First-principles data

- RbBaPO4 (space group Pnma, no. 62): the study of doping limits (r²SCAN, against HSE06's band edges) upper limit of the Fermi level under n-type doping, measured down from the CBM 1.69 eV, p-type doping limit relative to the valence band maximum 1.35 eV
- Bi3InTe6 (space group R3m, no. 160): the study of doping limits (r²SCAN+rVV10, against HSE06's band edges) upper limit of the Fermi level under n-type doping, measured down from the CBM -0.17 eV
- TlAsO2 (space group Cc, no. 9): the study of doping limits (r²SCAN+rVV10, against HSE06's band edges) upper limit of the Fermi level under n-type doping, measured down from the CBM 0.58 eV
- SrPbO3 (space group P-1, no. 2): the study of doping limits (r²SCAN, against HSE06's band edges) upper limit of the Fermi level under n-type doping, measured down from the CBM -0.54 eV
- Al5C3N (space group P63mc): the study of doping limits (r²SCAN, against HSE06's band edges) upper limit of the Fermi level under n-type doping, measured down from the CBM 0.447 eV, p-type doping limit relative to the valence band maximum 1.20 eV
- ordered CuInTe1.5S0.5 (space group C2, no. 5): the study of doping limits (r²SCAN, against HSE06's band edges) upper limit of the Fermi level under n-type doping, measured down from the CBM 0.09 eV, p-type doping limit relative to the valence band maximum -0.24 eV, lesser of the p-type doping limit above EV and the n-type doping limit below EC -0.24 eV
- AgHg2GaSe4 (space group I-42m, no. 121): the study of doping limits (r²SCAN+rVV10, against HSE06's band edges) upper limit of the Fermi level under n-type doping, measured down from the CBM -0.34 eV, p-type doping limit relative to the valence band maximum 0.36 eV
- BiIn2GaS6 (space group P21/m): the study of doping limits (r²SCAN+rVV10, against HSE06's band edges) upper limit of the Fermi level under n-type doping, measured down from the CBM 0.31 eV, p-type doping limit relative to the valence band maximum 0.79 eV
- SrGa2O4 (space group Pnma, no. 62): the study of doping limits (r²SCAN, against HSE06's band edges) upper limit of the Fermi level under n-type doping, measured down from the CBM 1.11 eV, p-type doping limit relative to the valence band maximum 1.66 eV
- BaGe2P2 (space group P42mc, no. 105): the study of doping limits (r²SCAN, against HSE06's band edges) upper limit of the Fermi level under n-type doping, measured down from the CBM -0.05 eV, p-type doping limit relative to the valence band maximum -0.08 eV
- CuAu-ordered In0.5Ga0.5P (space group P-4m2, no. 115): the study of doping limits (r²SCAN, against HSE06's band edges) upper limit of the Fermi level under n-type doping, measured down from the CBM -0.39 eV, p-type doping limit relative to the valence band maximum -0.48 eV
- chalcopyrite LiAlTe2: the study of doping limits (r²SCAN+rVV10, against HSE06's band edges) upper limit of the Fermi level under n-type doping, measured down from the CBM 0.87 eV, p-type doping limit relative to the valence band maximum 0.29 eV, larger of the n-type and p-type doping limits 0.87 eV
- ordered AgAlTe1.5Se0.5 (space group C2, no. 5): the study of doping limits (r²SCAN+rVV10, against HSE06's band edges) upper limit of the Fermi level under n-type doping, measured down from the CBM 0.982 eV, p-type doping limit relative to the valence band maximum -0.08 eV
- ordered LiSn0.5Si0.5S2 (space group I-42m, no. 121): the study of doping limits (r²SCAN, against HSE06's band edges) upper limit of the Fermi level under n-type doping, measured down from the CBM 1.19 eV
- Al2SiTe (space group I-42d, no. 122): the study of doping limits (r²SCAN, against HSE06's band edges) upper limit of the Fermi level under n-type doping, measured down from the CBM 0.06 eV, p-type doping limit relative to the valence band maximum 0.49 eV
- Mg3N2 (space group Ia-3): the study of doping limits (r²SCAN, against HSE06's band edges) upper limit of the Fermi level under n-type doping, measured down from the CBM -1.40 eV, p-type doping limit relative to the valence band maximum 0.86 eV, lesser of the p-type doping limit above EV and the n-type doping limit below EC -1.40 eV
- In10Sn6S21 (space group P1, no. 1): the study of doping limits (r²SCAN, against HSE06's band edges) upper limit of the Fermi level under n-type doping, measured down from the CBM 0.51 eV, p-type doping limit relative to the valence band maximum 0.49 eV
- SnP2S6 (space group R3, no. 146): the study of doping limits (r²SCAN+rVV10, against HSE06's band edges) upper limit of the Fermi level under n-type doping, measured down from the CBM -0.34 eV
- KNaPrNbO5 (space group P4/nmm, no. 129): the study of doping limits (r²SCAN, against HSE06's band edges) upper limit of the Fermi level under n-type doping, measured down from the CBM -0.03 eV, p-type doping limit relative to the valence band maximum 1.13 eV
- rhombohedral Al4C3 (space group R-3m): the study of doping limits (r²SCAN+rVV10, against HSE06's band edges) upper limit of the Fermi level under n-type doping, measured down from the CBM -0.18 eV, p-type doping limit relative to the valence band maximum 0.08 eV
- Mg2ZnP2 (space group P3m1, no. 156): the study of doping limits (r²SCAN, against HSE06's band edges) upper limit of the Fermi level under n-type doping, measured down from the CBM 0.35 eV, p-type doping limit relative to the valence band maximum -0.04 eV, larger of the n-type and p-type doping limits 0.35 eV
- CdAlBiTe (space group R3m, no. 160): the study of doping limits (r²SCAN, against HSE06's band edges) upper limit of the Fermi level under n-type doping, measured down from the CBM -0.51 eV, p-type doping limit relative to the valence band maximum 0.19 eV
- CaTe3O8 (space group C2/c, no. 15): the study of doping limits (r²SCAN+rVV10, against HSE06's band edges) upper limit of the Fermi level under n-type doping, measured down from the CBM 0.81 eV, p-type doping limit relative to the valence band maximum 0.73 eV
- Ca3SiBr2 (space group Immm): the study of doping limits (r²SCAN+rVV10, against HSE06's band edges) upper limit of the Fermi level under n-type doping, measured down from the CBM -0.436 eV, p-type doping limit relative to the valence band maximum -0.26 eV